Task: estimate the r2SCAN+rVV10 result for H-adsorbed Ge(100) (θ = 4.7 H/nm², clean starting surface: p(2×2), buckled dimers) (1.28 nm² surface cell) (remark: from a provisional projection).
Answer: H-Ge ICOHP (avg.), added H attached to 1 Ge -6.05 eV and ICOBI-derived mean bond order of H–Ge bonds formed by added H having 1 Ge in the first coordination shell 0.93